Calculated properties

non-crystalline HfO2 with 6.7 surface OH groups per square nanometer, reaction C6H15OSi* + H2O → C6H16OSi + OH* at a full inhibitor layer of butyl(dimethylamino)dimethylsilane (bound by SiMe2(nBu)(NMe2) + H* → SiC6H15* + C2H7N; 2.5 per nm²), 1.19 nm² cell, gas at 10 Pa by transition-state theory on rev-vdW-DF2//r²SCAN+rVV10 (remark: r2SCAN+rVV10 missed its lab check on layers' densities and losses; crowded by its periodic images; one patch of a glass that a learned potential made; other bonds change too) → log k_b (base 10, backward reaction, s⁻¹) at 250 °C 12.0
clean (110) surface of tungsten, reaction MoCl5 → MoCl4* + Cl* at a full inhibitor layer of octylphosphonic acid (bound by OctPO3H2 → PC8H18O3* + ½ H2; 5.4 per nm²), less one molecule per cell,, 1.48 nm² cell, gas at 10 Pa by transition-state theory on r²SCAN+rVV10 (remark: not checked against measurements; an inhibitor lifts off the surface, over an unknown barrier; from a constrained structure, not a true saddle; includes a rearrangement of the surface; other bonds change too; the inhibitors move aside, over an unknown barrier; the reference layer relaxed to a lower form; the top may be a constrained point on the way into the layer; the top may be too high; with estimated vibrations) → log k_b (base 10, backward reaction, s⁻¹) at 400 °C -3.5, log10 of the fraction of impinging molecules that react at 400 °C 0.0